Q: What does HSE06 give for tetragonal ordered Mg0.8Cd0.2S in #119?
A: The computed E_gap is 3.8 eV.

Task: estimate the PBEsol+D3 result for chalcopyrite GaCuS2(110) surface (3.8 Å thick film).
Answer: VBM depth below vacuum 5.9 eV

Q: What does PBE give for triclinic ordered In0.8Al0.2Sb0.8As0.2 in #1?
A: The calculated density is 5.179 g/cc, the average nearest-neighbor distance ⟨dNN⟩ is 2.697 angstrom, the lattice constant a is 6.461 angstrom, the b lattice parameter is 7.885 angstrom, the unit-cell edge length c is 7.906 angstrom and the mean bond length at the Sb site for 4-fold coordination is 2.834 angstrom.

Q: What does rSCAN give for the point defect Cl_Te in a sheet of CuTe (doped with 25% chlorine)?
A: The N(E) within ~0.4 eV of EF is 0.500 states/eV per atom.